Computed values

| crystal | space group | method | shear modulus [GPa] | Young's modulus [GPa] | experiment |
|---|---|---|---|---|---|
| HgCdS2 | P-4m2 | r²SCAN+rVV10 | 14 | 40 | - |
| CuNi₃O₄ | C2/m, No. 12 | r²SCAN+U | 84 | 221 | - |
| Cd₂AlAsS₂ | R3m, No. 160 | r²SCAN+rVV10 | 22 | 58 | - |
| Ta₂WC₂ | I4/mmm, No. 139 | PBEsol | 175.5 | 444 | - |
| Rb₂TlGaO₄ | I4̄, No. 82 | r2SCAN | 17 | 45 | - |
| Y₄BiO₄I | Cmmm, No. 65 | r2SCAN | 39 | 99 | - |
| Na2BeO2 | C2/m | r2SCAN | 16 | 44 | - |
| dicalcium silicate | Pc, No. 7 | r2SCAN | 20 | 52 | Ca2SiO4 (phase not stated): Young's modulus = 140 GPa |